bare β-Si3N4 (0001) surface, reacted MoF6 (split into F3Mo (on N) and 3 × F (on Si)), at a coverage of 0.67/nm² / r2SCAN on r2SCAN+rVV10 geometries (remark: the surface is metastable, as it has a lower form; other products may be lower) / change in the vacuum energy level from the adsorbate-free to the adsorbate-covered surface: -0.26 eV
bare wurtzite ZnO(10-10), reacted GeH4 (split into GeH3 (on O) and H (on Zn)), coverage 0.75 per nm² / r2SCAN on r2SCAN+rVV10 geometries (remark: other products may be lower) / change in the vacuum energy level from the adsorbate-free to the adsorbate-covered surface: -0.16 eV
ZrO2(-111) (monoclinic, clean surface), intact adsorbed hexafluorobutadiene, at a coverage of 0.75/nm² / r2SCAN on r2SCAN+rVV10 geometries (remark: at best metastable, as a reacted form is lower) / change in the vacuum energy level from the adsorbate-free to the adsorbate-covered surface: 0.26 eV
a-SiO2 capped with 2.1 trimethylsiloxy and 2.1 OH groups per nm², reacted tBuCOOH (turned into C6H13O2 (with CH3 from the slab, on Si)), at a coverage of 0.69/nm² / r2SCAN on r2SCAN+rVV10 geometries (remark: one small patch, and a learned potential made the glass; the surface is metastable, as it has a lower form; other products may be lower) / change in the vacuum energy level from the adsorbate-free to the adsorbate-covered surface: 0.25 eV
H-terminated Ge(100)-(2×1) (one H per dimer atom), adsorbed product of the step Ge-H* + ZnEt2 → Ge-Et* + ZnHEt, at a coverage of 0.78/nm² / r2SCAN on r2SCAN+rVV10 geometries (remark: the product may have lower forms) / change in the vacuum energy level from the adsorbate-free to the adsorbate-covered surface: -0.19 eV
bare (10-10) face of AlN, reacted W(NtBu)2(NMe2)2 (split into C10H24N3W (on Al and N) and C2H6N (on Al)), at a coverage of 0.59/nm² / r2SCAN on r2SCAN+rVV10 geometries (remark: other products may be lower) / change in the vacuum energy level from the adsorbate-free to the adsorbate-covered surface: -0.93 eV
HfO2(001) (monoclinic, clean surface), intact adsorbed N2H4, at a coverage of 0.95/nm² / r2SCAN on r2SCAN+rVV10 geometries (remark: the surface is metastable, as it has a lower form) / change in the vacuum energy level from the adsorbate-free to the adsorbate-covered surface: -1.27 eV
bare anatase TiO2(101), intact adsorbed SiHCl3, coverage 0.86 per nm² / r2SCAN on r2SCAN+rVV10 geometries (remark: at best metastable, as a reacted form is lower) / change in the vacuum energy level from the adsorbate-free to the adsorbate-covered surface: -0.32 eV
Si(100)-(2×1), with one NH2 and one H on each dimer, and every NH2 on the same side of the row, adsorbed product of the step N-H* + InMe3 → N-InMe2* + CH4, coverage 0.85 per nm² / r2SCAN on r2SCAN+rVV10 geometries (remark: the product may have lower forms) / change in the vacuum energy level from the adsorbate-free to the adsorbate-covered surface: 0.18 eV
H-terminated Si0.5Ge0.5(100)-(2×1) (one H per dimer atom), adsorbed product of the step Si-H* + WF6 → Si-WF5* + HF, at a coverage of 0.82/nm² / r2SCAN on r2SCAN+rVV10 geometries (remark: one random arrangement of the alloy; the product may have lower forms) / change in the vacuum energy level from the adsorbate-free to the adsorbate-covered surface: 0.44 eV
amorphous InGaZnO4 with 6.9 OH per nm², adsorbed product of the step O-H* + O-Zr(NMe2)3* → (O)2Zr(NMe2)2* + HNMe2 (earlier: Zr(NMe2)4 binds at O-H and loses NMe2 as HNMe2), coverage 0.86 per nm² / r2SCAN on r2SCAN+rVV10 geometries (remark: one small patch, and a learned potential made the glass; the surface is metastable, as it has a lower form; the product may have lower forms) / change in the vacuum energy level from the adsorbate-free to the adsorbate-covered surface: -0.17 eV